r2SCAN+SOC run on Ti3Ta5C4 (space group Cm) (remark: doubtful: the cell and its end members may not have kept one structure) finished: ΔH_mix relative to Ti2C (P-3m1) and Ta2C (P-3m1) = 5.762 meV/atom